formula, space group, system, method, remark, result
AuCu₂Zn, P4/mmm, -, PET-OMAD-S (machine-learned potential), -, formation energy per atom -0.13 eV atom⁻¹
Pb₄CdS₃Se₂, I4mm, -, MACE-MPA-0 (machine-learned potential), -, formation energy per atom -0.53 eV atom⁻¹
GaO, Imm2, [010] axis strained uniaxially by -0.5%, DFT (r2SCAN), without LO-TO splitting, highest optical phonon frequency at Γ 645 cm-1
GaAlAsSb, Pmm2, -, r²SCAN+SOC, doubtful: it includes the strain energy of another functional's geometry, formation energy per atom -0.36 eV atom⁻¹